DFT results

compound; symmetry; case; method; remark; result
β-Si3N4(0001) with NH2 and NH coverages of 6.0 and 6.0 nm⁻²; -; etch step (*N)2(*NH)Si(OH) + HCOOH(g) → (*N)(*NH)Si(OCHO)(OH) + *NH (HCOOH breaking the Si-N back bond (to *N)), A_cell = 1.50 nm²; r²SCAN+rVV10; -; "highest occupied level of the slab (before the step, relative to vacuum) -4.49 eV; lowest unoccupied level of the slab (before the step, relative to vacuum) -0.58 eV; change in the cell's outward dipole (with the products adsorbed, from the surface before the step) -0.13 e Å"
Si2 on the Co/Si-terminated (100) surface of CoSi; -; -; optB88-vdW//rev-vdW-DF2; the same calculation in rev-vdW-DF2 missed its lab check; formation energy (against SiH4(g) and H2(g)) -0.59 eV
the reaction cyclo[C(CCH2)CHCH(O)CHCH]* + O* → cyclo[C(CCH)CHCH(O)CHCH]* + OH* on Ru(10-11); -; -; r²SCAN+rVV10//rev-vdW-DF2; not checked against measurements; reaction energy (each species adsorbed separately) 0.14 eV
gas-phase ion-pair formation e⁻ + Ru(allyl)I(CO)3 → Ru(allyl)I(CO)2⁻ + CO⁺ + e⁻; -; -; r²SCAN-D4//ωB97X-D3(BJ); not checked against measurements; thermochemical threshold energy at 0 K 13.22 eV
dissociation of Ta(CH3O)3(NH3)* into Ta(CH3O)3(NH2)* and H* on N-terminated ε-TaN(10-11); -; -; RPBE//rev-vdW-DF2; -; activation barrier from the adsorbed reactant 0.05 eV
low-density amorphous structure of InGaZnO4 at 5.24 grams per cubic centimetre; -; "O atom (bonded to 1 In, 1 Ga and 1 Zn; 3.69 Å from the defect) at interstitial H (charge -1; as H on metal; nearest metals In at 1.8 Å, In at 2.9 Å, Zn at 3.3 Å, In at 3.4 Å and Zn at 3.5 Å)"; LAK on r²SCAN geometries; "such values missed their lab check; a learned potential made the glass; usually not the lowest form at this charge"; quadrupole coupling C_Q of ¹⁷O 4.01 MHz
Pt in place of one Nb atom 4.6 Å below the Nb(110) surface; -; -; rev-vdW-DF2; -; "height of Pt above the clean surface's top atoms -4.59 Å; displacement of Pt from the lattice site 0.02 Å; distance from Pt to the nearest Nb 2.84 Å; Bader charge of Pt -1.66 e; largest displacement of a host atom 0.05 Å"
(110) surface of silicon with every outermost atom terminated by a single hydrogen atom; -; "etch step (*Si)(*SiH)SiF2 + HF(g) + NH3(g) → (*Si)SiF3 + *SiH2 + NH3(g) (HF breaking the Si-Si chain bond, with NH3 as the proton's relay; once the site has reacted with 1 HF), A_cell = 1.25 nm²"; RPBE//r²SCAN+rVV10; not checked against measurements; "co-adsorption energy of both molecules before reaction (negative if bound) -0.51 eV; reaction energy (from the separated reactants to the separated products) -0.18 eV; reaction energy (from the separated reactants to the adsorbed products, before desorption) -0.12 eV; desorption energy of the gaseous product -0.06 eV"
monoclinic InAl7N8; Cm; Al-site Co, ordered-alloy cell, site 4b, N coordination number 4, mean interatomic distance to these N atoms 1.89 Å; DD-RSH-CAM; this method missed its lab check; "highest stable charge 1 e; lowest stable charge -1 e"
polar orthorhombic (Pca21) ZrO2 with Sc on 6.25% of the cation sites and compensating vacancies on 1.56% of the O sites; -; (111) thin film under -2% epitaxial strain, equal biaxial, one Zr30Sc2O63 SQS supercell, single-domain, Cartesian 1 along the longest lattice vector of the polar cell, 3 along +P with fluorite as the zero of polarization; PBEsol; not checked against measurements; "elastic constant C44 78 GPa; elastic constant C55 85 GPa; elastic constant C66 117 GPa"
aqueous conversion of [MoO2(C6H6O7)(OH)]⁻ (distorted octahedral, singlet, ligand bound by 1 alcohol O and 2 carboxyl O, protonated at carboxyl O ×2) to [MoO2(C6H6O7)(OH)]⁻ (trigonal bipyramidal, singlet, ligand bound by 1 alcohol O and 1 carboxyl O, protonated at carboxyl O ×2); -; ligand, in any protonation state: citrate; LC-ωPBE-D3(BJ)/SMD//B3LYP-D4 with no outer waters; not checked against measurements; standard Gibbs energy change at 25 °C 17.0 kJ/mol
OH-terminated amorphous Al2O3 (7.2 OH nm⁻²); -; "reaction [CHO2]* + MoCl5 → Cl* + [CHO2]MoCl4* at a full inhibitor layer of HCOOH (bound by HCOOH + OH* → CHO2* + H2O; 4.5 per nm²), less one molecule per cell,, in-plane cell area 1.11 nm²"; rev-vdW-DF2//r²SCAN+rVV10; "not checked against measurements; one patch of a glass that a learned potential made; other bonds change too; the slab has a lower form"; reaction energy (from the separated reactants to the adsorbed products) -0.23 eV
α-cristobalite SiO2(101) with 4.9 F per nm²; -; "etch step F2(g) → 2 F (near the surface, with no covalent bond to it), with none of the surface's bonds parted, where F isn't free, but shares its unpaired electron with O, 2.0 Å away (the first reaction of F2 near the Si-O back bond of (*O)SiF3; once the site has reacted with 2 HF), 1.63 nm² cell"; ωB97M-V//r²SCAN+rVV10 with a CCSD(T) cluster correction; not checked against measurements; adsorption energy before reaction (negative if bound) -0.10 eV
the gas-phase reaction Al(CH3CH(CH2)CH3)2(Me-amd) → Al(CH3CH(CH2)CH3)(Me-amd)(CH3) + CH3CHCH2; -; Me-amd: N,N'-dimethylacetamidinate; RPBE//PBE0-D3(BJ); the same calculation in ωB97M-V missed its lab check on main-group barriers; activation enthalpy at 298 K (one step) 200.5 kJ/mol
the reaction Mo(NH2)Br* → Mo(NH2)* + Br* on Mo/N-terminated β-Mo2N(001); -; -; harmonic transition-state theory on rev-vdW-DF2; this method missed its lab check on barriers; log10 of the backward rate constant in s⁻¹ (300 °C, per site at unit coverages) 11.3
TiSi2; Fddd; Ga migration by the vacancy mechanism, on Si's site, paired with a vacancy of Si, axes a < b < c, rich limits set by the pure elements or spontaneous vacancies, ignoring other compounds; optB86b-vdW on r²SCAN geometries; "the same calculation in r2SCAN missed its lab check; diffusion in real samples may be far faster"; "activation energy of diffusion with equilibrium vacancies (Ti-rich) 2.21 eV; activation energy of diffusion with equilibrium vacancies (Si-rich) 3.03 eV"
reactant complex of the gas-phase reaction Mo(cyclo[CH2CHCHCHCHCHCH])(CO)2 + Si(OH)(NH2)3 → MoH(cyclo[CH2CHCHCHCHCHCH])(OSi(NH2)3)(CO)2; -; "singlet; second reactant: a molecular model of a silanol on nitride; surface modeled: silicon nitride"; r²SCAN-D4//ωB97X-D3(BJ); not checked against measurements; enthalpy at 298 K relative to the separated reactants -121.3 kJ/mol
gaseous CrOBr3⁻; -; anion of: tribromooxochromium; ωB97M-V//ωB97X-D3(BJ); -; ground-state spin multiplicity 3
transition state for gas-phase ligand exchange between ZrF4 and SiH2Cl2 to give ZrClF3 and SiH2ClF; -; on the singlet potential energy surface; ωB97X-D3(BJ); -; "Si-F distance (forming bond) 1.80 Å; Si-F Mayer bond order (forming bond) 0.61"
amorphous InZnO_x (In/Zn = 1/3); -; O atom (bonded to 4 Zn at 1.94 to 2.15 Å), quenched, defect-free, sample ID 2; HSE06 on r²SCAN geometries; "such values missed their lab check; a learned potential made the glass"; quadrupole coupling C_Q of ¹⁷O -1.83 MHz
surface reaction NH3* + Br* → NH2* + HBr* on the Al-terminated Al3Ti(110) surface; -; -; harmonic transition-state theory on optB88-vdW//rev-vdW-DF2; "the same calculation in rev-vdW-DF2 missed its lab check on barriers; a lower path, on which other bonds change too, may exist"; log10 of the backward rate constant in s⁻¹ (300 °C, per site at unit coverages) 8.7
Si(100)-(2×1), with one H on each dimer atom versus amorphous SiO2 with 4.1 OH per nm²; -; initial uptake of Si3H8 with no inhibitor, precursor at 10 Pa; transition-state theory on optB88-vdW//r²SCAN+rVV10 (no better than guessing on published processes); "r2SCAN+rVV10 missed its lab check on sticking probabilities; first steps on ideal surfaces, not a film's selectivity; one patch of a glass that a learned potential made; the slab has a lower form; this approach missed its lab check on selectivity"; "log10 of the uptake rate on H-terminated Si over that on SiO2 (400 °C) -5.6; log10 of the uptake rate on H-terminated Si over that on SiO2 (500 °C) -4.7; log10 of the uptake rate on H-terminated Si over that on SiO2 (600 °C) -4.3"
rutile titania; P42/mnm; Ti-site Y, dopant-favourable growth limit, (Δμ_Y, Δμ_Ti) = (-8.54, -7.76) eV with respect to the elements; r²SCAN with HSE06 band edges; not checked against measurements; "formation energy with Fermi level at valence band top (charge +1) 2.37 eV; formation energy with Fermi level at valence band top (charge -1) 3.23 eV; formation energy with Fermi level in mid gap 1.54 eV"
a shorted capacitor of polar (Pca21) Hf0.5Zr0.5O2 (001) between Ti-ended TiN(111) electrodes; -; 8 cation planes thick, ordered alloy, rock-salt TiN strained to fit the film, abrupt single-domain model, polarization counted from cubic fluorite, with 1 O added for each outermost cation at its top interface; LDA on r²SCAN+rVV10 geometries; "not checked against measurements; a band edge is near the Fermi level in r2SCAN+rVV10, so carriers may spill into the film; such voltages were far off in lab checks, mostly with the wrong sign"; built-in voltage (top electron barrier minus bottom, at zero displacement field) 0.28 V